According to DFT (r2SCAN), TiMoAlC (11-20) in P-3m1 (film thickness 6.0 Å) has a density of states within about 0.2 eV of the Fermi level of 0.720 states/eV per atom. At the PBEsol+D3(BJ) level, a (1 1 1)-oriented surface of gold (Au) (film thickness 21.2 Å) shows a density of states within about 0.2 eV of the Fermi level of 0.298 states/eV per atom. At the DFT (PBEsol) level, Ag3Zn (1 1 1) in Pm-3m (film thickness 4.6 Å) shows a density of states within about 0.2 eV of the Fermi level of 0.334 states/eV per atom. According to DFT (r2SCAN), a film with its surfaces parallel to the (100) planes of NbWGe2Si2 (thickness ≈ 12 Å, indices referred to the ordered cell, Pt substituted for the outermost Ge) has a density of states within about 0.2 eV of the Fermi level of 0.466 states/eV per atom. According to r2SCAN+rVV10, AuCu3-type YIn3 (1 1 1) in Pm-3m (film thickness 7.9 Å) (remark: doubtful) has a density of states within about 0.2 eV of the Fermi level of 0.564 states/eV per atom. At the DFT (r2SCAN) level, Ti2ZnSn (1 1 0) in Pmmm (film thickness 4.7 Å) shows a density of states within about 0.2 eV of the Fermi level of 1.141 states/eV per atom. At the vdW-DF-C09 level, a (0001) film of Mn3Sn (about 8 Å thick, with Fe for the outermost Mn) shows a density of states within about 0.2 eV of the Fermi level of 0.985 states/eV per atom, a spin polarisation near the Fermi level of 12.06 % and a largest spin moment on one atom of 2.138 μB. According to DFT (LDA), Co3Pd (1 0 0) in Imm2 (film thickness 3.9 Å) has a density of states within about 0.2 eV of the Fermi level of 1.283 states/eV per atom, a spin polarisation near the Fermi level of -73.60 % and a largest spin moment on one atom of 1.934 μB. At the DFT (r2SCAN) level, the (001) surface of Na2LiNi3O6 in P-1 (18.6 Å film) (remark: doubtful) shows a density of states within about 0.2 eV of the Fermi level of 0.109 states/eV per atom and a spin polarisation near the Fermi level of 100 %. According to PBE+D3(BJ), a nanosheet of NbWMoS6 in Cm (1 ML) has a density of states within about 0.2 eV of the Fermi level of 0.376 states/eV per atom. According to DFT (r2SCAN), Ta2W2TiC5 (1 1 0) in I4/mmm (film thickness 8.8 Å) has a density of states within about 0.2 eV of the Fermi level of 0.422 states/eV per atom. According to DFT (r2SCAN), a (010) film of PdNiGeSi (about 12 Å thick (on the ordered crystal's own axes)) has a density of states within about 0.2 eV of the Fermi level of 0.519 states/eV per atom. At the optB86b-vdW level, B19 TiPd (1 0 0) (film thickness 11.5 Å) shows a density of states within about 0.2 eV of the Fermi level of 1.487 states/eV per atom. According to rVV10, TiAuCu2 (1 1 0) in P4/mmm (film thickness 8.9 Å) has a density of states within about 0.2 eV of the Fermi level of 0.874 states/eV per atom, a spin polarisation near the Fermi level of 13.98 % and a largest spin moment on one atom of 0.264 μB. At the DFT (PBE) level, fcc titanium (0 0 1) (film thickness 16.2 Å) shows a density of states within about 0.2 eV of the Fermi level of 1.930 states/eV per atom. According to DFT (LDA), Hf2CN (10-10) in P-3m1 (film thickness 11.0 Å) has a density of states within about 0.2 eV of the Fermi level of 0.488 states/eV per atom. According to r2SCAN+D3(BJ)-ATM, TiAgAl2 (1 1 0) in P4/mmm (film thickness 8.1 Å) has a density of states within about 0.2 eV of the Fermi level of 0.617 states/eV per atom. According to DFT (PBEsol), CoCu in Pmmn has a density of states within about 0.2 eV of the Fermi level of 0.854 states/eV per atom, a mean Fermi velocity of 3.265 10⁵ m/s, a spin polarisation near the Fermi level of -63.07 % and a largest spin moment on one atom of 1.595 μB. According to DFT (r2SCAN), a (1 0 0)-oriented surface of molybdenum diphosphide (MoP2) in C2/m (film thickness 14.7 Å) has a density of states within about 0.2 eV of the Fermi level of 0.286 states/eV per atom. At the DFT (r2SCAN) level, Ti2SiGe in C2/m shows a density of states within about 0.2 eV of the Fermi level of 0.483 states/eV per atom. At the DFT (PBE) level, TiFeB2 (1 1 0) in Pmn2_1 (film thickness 8.0 Å) (remark: not the ground state) shows a density of states within about 0.2 eV of the Fermi level of 0.695 states/eV per atom, a spin polarisation near the Fermi level of -11.73 % and a largest spin moment on one atom of 1.359 μB. At the DFT (LDA) level, the (010) surface of W2MoGeSi5 in Fmm2 (13.6 Å film) shows a density of states within about 0.2 eV of the Fermi level of 0.452 states/eV per atom. At the DFT (r2SCAN) level, Ag4Te3 in R-3m shows a density of states within about 0.2 eV of the Fermi level of 0.589 states/eV per atom. At the optB88-vdW level, La3Mg (1 1 1) in Pm-3m (film thickness 5.8 Å) shows a density of states within about 0.2 eV of the Fermi level of 1.425 states/eV per atom.